1. Fe2Ni3 (C2/m), (20-1) surface: DFT-r2SCAN surface energy 2.49 J/m^2
2. Ga2CaSb2O7 (R32), (11-20) slab: DFT-r2SCAN surface energy 0.64 J/m^2
3. lacunar spinel Mo4GaSe8, (111) slab: DFT-r2SCAN (remark: may be polar) surface energy 0.67 J/m^2
4. ZrY6O12 (R-3), (21-31) slab: DFT-r2SCAN (remark: may be polar) surface energy 0.88 J/m^2